We ran a learned potential, Reuss's bound at 300 K, on a structure that the potential relaxed and DFT didn't on PON (space group R3̄) and found that its Reuss bulk modulus at 300 K by a learned potential is 21.4 GPa. Measurements on PON (cristobalite-type, I-42d) find a bulk modulus of 59.8 GPa (single crystal, 298 K, fourth-order Birch-Murnaghan fit to 55 GPa, single-crystal X-ray diffraction).